DFT results

We ran DFT (PBEsol) on Zr4ZnCdN (space group No. 2) and found that its enthalpy of formation is -0.7 eV atom⁻¹. When VW3S4Te4 (space group P3m1) is calculated with DFT (PBEsol) (remark: doubtful: it includes the strain energy of another functional's geometry), the enthalpy of formation is -0.3 eV atom⁻¹. When MgZnIn4O8 (space group No. 38) is calculated with r2SCAN meta-GGA, the enthalpy of formation is -1.9 eV atom⁻¹. When Mn3Co5Ni2 (space group No. 156) is calculated with PET-OMat-S (machine-learned potential), the enthalpy of formation is 0.0 eV atom⁻¹. We ran DFT-LDA on TiSnPtS6 (space group P-31c) (remark: doubtful: it includes the strain energy of another functional's geometry) and found that its enthalpy of formation is -0.7 eV atom⁻¹. We ran r2SCAN meta-GGA on ZnGe2O5 (space group No. 15) and found that its enthalpy of formation is -1.8 eV atom⁻¹. We ran DFT (PBEsol) on RhCu4Al5 (space group No. 12) and found that its enthalpy of formation is -0.4 eV atom⁻¹. We ran r2SCAN meta-GGA on InAl2P2Sb (space group No. 44) and found that its enthalpy of formation is -0.4 eV atom⁻¹. When PdPtB (space group Fdd2) is calculated with vdW-DF-cx (remark: doubtful: it includes the strain energy of another functional's geometry), the enthalpy of formation is -0.3 eV atom⁻¹. We ran HSE06+D3(BJ) on TaWS3Se (space group No. 156) and found that its enthalpy of formation is -1.0 eV atom⁻¹. We ran HSE06 hybrid DFT on CSe2 (space group No. 205) (remark: doubtful: it includes the strain energy of another functional's geometry) and found that its enthalpy of formation is 1.8 eV atom⁻¹. We ran DFT-LDA on TiIr4In3 (space group No. 139) (remark: doubtful: it includes the strain energy of another functional's geometry) and found that its enthalpy of formation is -0.3 eV atom⁻¹. When Sn7Pb7Si2 (space group No. 156) is calculated with LAK (remark: doubtful: it includes the strain energy of another functional's geometry), the enthalpy of formation is 0.2 eV atom⁻¹. When Mn3Co (space group No. 139) is calculated with PET-OMat-S (machine-learned potential), the enthalpy of formation is -0.1 eV atom⁻¹. When WTa6 (space group No. 139) is calculated with PET-OMat-S (machine-learned potential), the enthalpy of formation is 0.0 eV atom⁻¹. We ran WC on Hg4Te2SSe (space group Cm) (remark: doubtful: it includes the strain energy of another functional's geometry) and found that its enthalpy of formation is -0.2 eV atom⁻¹. When In2AlAs3 (space group No. 164) is calculated with PET-OMAD-S (machine-learned potential), the enthalpy of formation is -0.1 eV atom⁻¹. We ran HSE06 hybrid DFT on Zr4AuIn3 (space group No. 123) and found that its enthalpy of formation is -0.4 eV atom⁻¹. When L21 NbCo2Al is calculated with HSE06 hybrid DFT, the enthalpy of formation is -0.6 eV atom⁻¹. When HfVO4 (space group No. 119) is calculated with DFT (PBEsol), the enthalpy of formation is -2.9 eV atom⁻¹. When BaMg2Pd (space group No. 63) is calculated with HSE06 hybrid DFT (remark: doubtful: it includes the strain energy of another functional's geometry), the enthalpy of formation is -0.5 eV atom⁻¹. We ran DFT (PBEsol) on LiGaS2 (space group No. 122) and found that its enthalpy of formation is -1.0 eV atom⁻¹. When Mn2IrCo2PdAl2 (space group No. 74) is calculated with DFT (PBEsol), the enthalpy of formation is -0.4 eV atom⁻¹. When MgCdHg4Zn2Te8 (space group No. 8) is calculated with SG4 (remark: doubtful: it includes the strain energy of another functional's geometry), the enthalpy of formation is -0.3 eV atom⁻¹. We ran MACE-MPA-0 (machine-learned potential) on V3NP (space group No. 140) and found that its enthalpy of formation is -0.8 eV atom⁻¹. We ran DFT (PBEsol) on GaAl4Sb5 (space group No. 119) and found that its enthalpy of formation is -0.1 eV atom⁻¹. When TaMoW2Co8 (space group No. 156) is calculated with PET-OMat-S (machine-learned potential), the enthalpy of formation is 0.0 eV atom⁻¹. We ran r2SCAN+rVV10 on CdPb3S3Se (space group No. 160) (remark: doubtful: it includes the strain energy of another functional's geometry) and found that its enthalpy of formation is -0.7 eV atom⁻¹. We ran PET-OMat-S (machine-learned potential) on NbW2Al (space group No. 141) and found that its enthalpy of formation is 0.1 eV atom⁻¹. We ran r2SCAN meta-GGA on Sr2ZrAu3Sb4 (space group No. 115) and found that its enthalpy of formation is -0.6 eV atom⁻¹. When PtCuGaAl (space group No. 216) is calculated with HSE06 hybrid DFT, the enthalpy of formation is -0.6 eV atom⁻¹. We ran DFT-LDA on SrGaP2O8 (space group No. 12) (remark: doubtful: it includes the strain energy of another functional's geometry) and found that its enthalpy of formation is -2.6 eV atom⁻¹.